compound & space group & system & method & remark & result \\
\hline
Al₃Sc & Pm3̄m & nickel displaced off-center from the scandium lattice site & PBEsol & not checked against measurements & formation energy relative to the most stable Ni site in the extreme Al-rich limit, where a native defect has zero formation energy 0.00 eV; formation energy relative to the most stable Ni site in the extreme Sc-rich limit, where a native defect has zero formation energy 3.00 eV; defect formation energy relative to the lowest-energy Ni site, with chemical potentials halfway between their extremes 1.31 eV \\
HfMoSi & Pnma & r2SCAN structure, axes b < a < c & PBEsol & - & resistivity–mean free path product for transport along a, constant-λ approximation 18.8 ×10⁻¹⁶ Ω m²; product of bulk resistivity and electron mean free path for current along b, with constant mean free path 22.5 ×10⁻¹⁶ Ω m²; ρλ along the c axis at constant λ 20.5 ×10⁻¹⁶ Ω m²; ratio λ/⟨σ⟩ of mean free path to direction-averaged conductivity (constant λ) 20.5 ×10⁻¹⁶ Ω m² \\
an O vacancy with added N near the interface of amorphous Al2O3 on amorphous InGaZnO4 & - & 1.6 Å into the amorphous InGaZnO4 from interface 2 & HISS & one site in one model; shallow levels aren't counted; includes a wider rearrangement of the stack & most stable defect charge state with the Fermi energy at the amorphous InGaZnO₄ valence-band edge 4 e; charge state of lowest formation energy at the conduction band minimum of amorphous InGaZnO₄ -1 e \\
Pca2₁ ZrO₂ with 6.25% Ge on the cation sites & - & (001) film at -1% biaxial strain, one quasi-random Zr30Ge2O64 cell, single domain, axis 1 the long one and 3 along the polarization as counted from fluorite & LDA & not checked against measurements & elastic constant C44 82 GPa; elastic constant C55 82 GPa; elastic constant C66 124 GPa \\
amorphous oxide of In and Zn in the atomic ratio 1:2 & - & O atom (bonded to 2 In and 2 Zn; 3.50 Å from the defect) at an O vacancy holding two H (charge +2; as one H on metal and a hydroxyl; the missing O was bonded to 2 In and 2 Zn; nearest metals Zn at 2.0 Å, In at 2.1 Å, In at 2.6 Å, Zn at 3.0 Å and Zn at 3.0 Å) & r2SCAN & not checked against measurements; a learned potential made the glass; without the cell's charged background, about 0.2 eV higher per unit of positive charge; with the core hole its sign may differ & initial-state contribution to the O 1s binding energy shift from the average over O atoms in the defect-free film 0.08 eV; O 1s binding energy shift in the initial-state approximation, relative to the same atom without the defect 0.04 eV \\
reaction CoCp(CO)2* → Co(cyclo[CCHCHCHCH])(CO)2* + H* on Al/Co-terminated CoAl(110) & - & - & rev-vdW-DF2 & it probably has a faster way to split & stretched C-H bond length in the TS geometry (bond breaking) 1.53 Å; magnitude of the TS imaginary frequency with the slab atoms held fixed 734 1/cm; Bader charge on the adsorbate in the transition state (net) -1.45 e; ZPE correction to the forward barrier -0.24 eV \\
interstitial H in amorphous InGaZnO4 & - & charge 0, with H bonded to Zn at 1.78 Å, and 2.42 Å from the nearest O & r2SCAN & a learned potential made the glass & net charge on H by Bader partitioning -0.06 e \\
a-Al₂O₃ (7.2 OH/nm²) & - & reaction O-[C3H9Si]* + Mo(NtBu)2(NMe2)2 → O-Mo(NtBu)2(NMe2)* + [C3H9Si]NMe2 (Mo(NtBu)2(NMe2)2 = bis(tert-butylimido)bis(dimethylamido)molybdenum) at a full inhibitor layer of (dimethylamino)trimethylsilane (bound by SiMe3(NMe2) + H* → SiC3H9* + C2H7N; 2.7 per nm²), 1.11 nm² cell & rev-vdW-DF2//r²SCAN+rVV10 & not checked against measurements; crowded by its periodic images; one patch of a glass that a learned potential made; the slab has a lower form & energy barrier with respect to the adsorbed state 2.35 eV \\
gaseous Nb2Br10 in the saturated vapor over solid Nb2Br10 & - & molecular crystal, space group P-1, 1 formula unit per primitive cell & rev-vdW-DF2 & this method missed its lab check on differences between like compounds; melting and decomposition are ignored; this functional's sublimation energies depend on the pseudopotentials & yi at T_sat(1 Torr) 4.6e-06 \\
O-vacancy defect near the interface of an amorphous Hf₀.₅Zr₀.₅O₂ film on amorphous SiO₂ & - & 0.3 Å into the amorphous Hf0.5Zr0.5O2 from interface 1, at a site bonded to 1 Si + 1 Zr & r2SCAN & one site in one model; a lower structure may be missing; the same calculation in HSE06 missed its lab check & effective correlation energy U (negative for negative-U behavior), charge state +1 -1.46 eV \\
clean Ir(111) surface & - & In atom (in Cl2In; bonded to 2 Cl, and to 3 Ir of the surface) of reacted InCl3 (split into Cl2In (on Ir) and Cl (on Ir)), coverage 0.98 per nm² & RPBE ΔSCF on r²SCAN+rVV10 geometries & not checked against measurements; other products may be lower & In 3d5/2 BE shift from In with 3 bonded Cl neighbors in InCl₃ vapor (WF of the adsorbate-free surface added) -3.76 eV \\
amorphous In-Ga-Zn oxide (In:Ga:Zn = 5:1:3) & - & metal atom (of those within 4 Å) whose 1s level changes most at interstitial H (charge +1) & HSE06 ΔSCF on r²SCAN geometries & not checked against measurements; a learned potential made the glass; without the cell's charged background, about 0.2 eV higher per unit of positive charge; some sites include a lasting rearrangement of the glass & In 3d XPS binding-energy shift from the element's average in the defect-free film (mean over 8 In-occupied sites) 0.28 eV; minimum In 3d core-level shift (CLS) across 8 In sites, referenced to the mean In binding energy in the defect-free film -0.15 eV; In 3d BE shift vs. the defect-free film's In mean (highest of 8 sites occupied by In) 0.82 eV; In 3d XPS binding-energy shift from the element's average in the defect-free film (mean over the 5 sites 5-fold coordinated by O) 0.32 eV; In 3d XPS binding-energy shift from the element's average in the defect-free film (mean over the 3 sites 6-fold coordinated by O) 0.21 eV \\
the fcc Ir(111) / 6 atomic planes of Ta-terminated anti-CdI2-type Ta2N(0001) / fcc Ir(111) junction & - & listed from the bottom up, matched at 9:7:9 surface cells, strained by up to 0.2%, each crystal's close-packed rows turned from the last one's by 19° then 19°, the two leads aligned & PBEsol + Landauer transport & the same calculation in r2SCAN missed its lab check on sharp joins of pure metals; an idealized interface & area-normalized resistance 1.26 fΩ m²; mean electron reflection probability 70.5 %; area-normalised Landauer conductance, G/A 0.5604 ×10¹⁵ S/m² \\
CF₃COOH adsorbed on the clean Cu(111) surface & - & coverage 1.14 per nm², intact & r²SCAN+rVV10 & - & shortest interfacial O-Cu bond, adsorbate O to substrate Cu 2.12 Å; largest O-H bond length change upon adsorption 0.033 Å; largest C-O bond length change upon adsorption -0.032 Å; largest C-F bond length change upon adsorption -0.004 Å \\
B20 CoSi & - & substitutional Mg on the Co site (MgCo) & RPBE & not checked against measurements & defect relaxation volume 9.0 Å3; rate of change of formation energy with (001) in-plane biaxial tensile strain -141 meV/%; strain coefficient of the formation energy for uniaxial stress along [100], tension positive -50 meV/% \\
reconstructed bare β-Si₃N₄(0001) after substitution of Cl for N (2.7 N sites per nm², 3 Cl per site) & - & removal of one surface atom as SiCl4(g), 1.50 nm² cell & RPBE//r²SCAN+rVV10 & not checked against measurements; a rebuilt layer, which a real surface needn't reach; an upper bound & lowest-energy removal cost among the sites examined, any ligands taken off the surface 1.59 eV \\